DFT results

Ni substituting for Ru at the Σ3 (111)[1-10] symmetric tilt grain boundary in CsCl-type RuAl (substituting for Ru 2.6 Å from the boundary plane, one solute atom per 0.62 nm²) was studied in r²SCAN (remark: not checked against measurements), where its ΔE_seg from a substitutional site in bulk RuAl (negative = attractive) equals 0.20 eV.
RuO4 adsorbed on a full inhibitor layer of trichloro(propyl)silane (bound by Si(nPr)Cl3 → SiC3H7Cl* + 2 Cl*; 1.3 per nm²), less one molecule per cell, on clean Ru(0001) (slab cell with a surface area of 1.57 nm²) was studied in optB88-vdW//r²SCAN+rVV10 (remark: not checked against measurements), where its adsorption energy for molecular (undissociated) adsorption, negative if favourable equals -4.24 eV.
Within scalar-relativistic LDA, an isolated pair of neutral Cr and Se atoms (lowest electronic state found, relative to the separate atoms) (remark: not checked against measurements) is found to have an E_int at R = 0.6 Å of 740.0 eV, an E_int at R = 0.7 Å of 447.7 eV, an E_int at R = 0.8 Å of 276.8 eV, an E_int at R = 0.9 Å of 170.9 eV, an E_int at R = 1 Å of 105.4 eV and an E_int at R = 1.1 Å of 66.04 eV.
the homogeneous gas reaction MoO₂I₂ + SiCl₃ → MoO₂I + SiCl₃I (abstraction route) was studied in PBE0-D3(BJ)//ωB97X-D3(BJ) (remark: the same calculation in ωB97M-V missed its lab check on transition metals' reaction enthalpies), where its H(products) − H(reactants) at 298 K equals -14.3 kJ/mol.
substitutional O at one Te site next to a vacant Te site in the same Te plane of freestanding single-layer 2H-MoTe₂ was studied in rev-vdW-DF2 (remark: not checked against measurements), where its E_form (neutral, O₂(g) and Te(s) reservoirs) equals 0.38 eV.
Niᵢ in B3 AlP (under the most favourable growth conditions for the dopant, Δμ_Ni = -0.47 eV relative to the elemental phase) was studied in r²SCAN with HSE06 band edges (remark: a lower state may be missing; not checked against measurements), where its defect formation energy ΔHD,q (q = +2, EF = EV) equals 0.59 eV, its defect formation energy ΔHD,q (q = +1, EF = EV) equals 0.68 eV, its defect formation energy ΔHD,q (q = 0, EF = EV) equals 1.43 eV and its E_form (EF at midgap) equals 1.43 eV.
Within r²SCAN+rVV10, the reaction N-H* + Mo(NtBu)2(NMe2)2 → N-Mo(NtBu)2(NMe2)* + HNMe2 (Mo(NtBu)2(NMe2)2 = bis(tert-butylimido)bis(dimethylamido)molybdenum) at a full inhibitor layer of butanal (bound by butanal → C4H8O*; 0.9 per nm²) on NH₂/NH-terminated amorphous Si₃N₄ (4.3 NH₂/nm², 4.3 NH/nm²) (slab cell with a surface area of 1.16 nm²) (remark: one patch of a glass that a learned potential made; the slab has a lower form) is found to have a transition-state Bader charge of the reacting H atom of 0.50 e and a transition-state Bader charge of the reacting Mo atom of 2.26 e.
Within B2GP-PLYP-D3(BJ)//ωB97X-D3(BJ), the gas-phase dissociative electron attachment e⁻ + MoO2(NH2)2 → MoO(NH2)2⁻ + O (remark: not checked against measurements) is found to have a thermodynamic threshold energy at 0 K of 6.07 eV.
Within PBEsol + Boltzmann transport with a constant mean free path, Heusler YPd2Pb [Fm-3m] (r2SCAN structure) (remark: the same calculation in r2SCAN missed its lab check; the lattice has imaginary phonons at 295 K in one or more functionals) is found to have an apparent carrier concentration from the magnitude of the mean Hall coefficient at 295 K of 2.51 ×10²² cm⁻³ and a Hall mobility per nm of mean free path at 295 K of 1.90 cm²/(V s).
Ti_Al in CuAl [C2/m, no. 12] (Al 2d site, unit cell with β = 125°) was studied in RPBE (remark: not checked against measurements), where its formation energy above that of the most favorable Ti site, at the Cu-rich extreme where the formation energy of a native defect falls to zero equals 0.30 eV, its formation energy above that of the most favorable Ti site, at the Al-rich extreme where the formation energy of a native defect falls to zero equals 0.83 eV and its E_f − E_f,min for Ti sites at mid-range chemical potentials equals 0.43 eV.
Within BEEF-vdW on rescaled rev-vdW-DF2 geometries, the Sc-terminated ScSi(010) slab with Ru substituted at one Sc site 2.6 Å below the surface (axes c < a < b) (remark: the same calculation in rev-vdW-DF2 missed its lab check on pure metals; reference state: run without spin, though it may be magnetic) is found to have an impurity segregation energy, E(this site) − E(same site type 4.8 Å deep) of 0.24 eV.
Within harmonic transition-state theory on RPBE//rev-vdW-DF2, Ta(NH)I₄* → TaNI₄* + H* on the N-terminated ε-TaN(10-11) surface (remark: only an estimate, as no saddle converged; further bonds break past the saddle) is found to have a log10 k_fwd (s⁻¹) at 200 °C of 6.7, a log10 k_fwd (s⁻¹) at 300 °C of 7.8, a log10 k_fwd (s⁻¹) at 400 °C of 8.7 and a lg(k_rev/s⁻¹) at 300 °C, site-normalised, unit coverages of -0.7.